NaCl-type AgF | HSE06+SOC | electron effective mass 0.43 m0
Rb2NaInP2 (Ibam) | r²SCAN+rVV10 | electron effective mass 0.20 m0
C20H26CdN4O12S2 (P-1) | r²SCAN+rVV10 | electron effective mass 34.00 m0
BaCaTe2 (R3m) | r²SCAN+rVV10 | electron effective mass 0.55 m0
C12H20AuF6N4Sb (P-1) | r²SCAN+rVV10 | electron effective mass 5.30 m0
Rb2HgCdCl6 (I4/m) | r²SCAN+rVV10 | electron effective mass 0.36 m0
NaLi2InBr6 (R3) | r²SCAN+rVV10 | electron effective mass 0.73 m0
CaNpBr6 (C2/m) | r²SCAN+rVV10 | electron effective mass 9.10 m0